Calculated properties

Compound, Space group, System, Method, Remark, Result, experimental value
D03 Fe3Ge, -, +1% isotropic strain within the (110) plane, r²SCAN, -, lowest optical phonon at the zone centre (negative if imaginary) 182.5 cm⁻¹, -
Mg2Rh3In, Cmmm, -, WC, -, volume 15.5 Å³/atom, -
Y2S3, C2/c, -, AM05, -, theoretical smallest direct gap 1.801 eV, "Y2S3 (monoclinic, P21/m): band gap 2.58 eV"
Zr2CoSi2, C2/m, -3% uniaxial deformation along [100], GAM, -, volume 15.0 Å³/atom, -
Ag2CdHfS2Te2, Fmm2, -, vdW-DF3-opt2, -, hole mass (harmonic mean over directions) 0.531 m_e, -
Zr3Cu2AuAl3, P-62m, -, rMS-RPBEl, -, formation energy -0.55 eV/atom, -
Mo6B2Ge, P312, -, HSE06, -, density of states within about 0.4 eV of the Fermi level 0.366 states/eV per atom; shear modulus (Hill average) 78.62 GPa; Young's modulus (Hill average) 208.3 GPa; highest zone-centre vibration of the computed cell 649.4 cm⁻¹; energy of mixing from Mo2Ge and Mo2B in the P-31m structure 174.9 meV/atom; Poisson's ratio (Hill average) 0.325, -
Ga3AlAs4, P3m1, -, r²SCAN, -, formation energy -0.49 eV/atom, -
LiCd2GaS4, I-42m, -, HSE06, -, theoretical band gap 3.07 eV, -
Zn2Sn2P3As, C2, -, HISS, -, mean electron effective mass 0.11 m_e, -
Nb4W2Mo3, P-3m1, -, PBEsol, -, elastic constant C33 352.8 GPa; elastic constant C44 117.0 GPa; Poisson's ratio (Hill average) 0.323; longitudinal speed of sound in a polycrystal 5.672 km/s; transverse speed of sound in a polycrystal 2.900 km/s; elastic Debye temperature 381.6 K, -
SnGe2SiS8, P-4, -, PBEsol, -, bulk modulus 20 GPa, -
Ba3In2As4, C2/c, -, PBEsol, doubtful, static dielectric constant 22.3, -
NbVMo2, P4/mmm, -, HSE06, -, elastic Debye temperature 356.1 K, -
Ta2CrFe, Fm-3m, +3% isotropic strain within the (001) plane, r2SCAN+rVV10, -, volume 14.8 Å³/atom, -
Ba4ZnAl, P4/mmm, -, WC, doubtful, density of states within about 0.2 eV of the Fermi level 0.796 states/eV per atom, -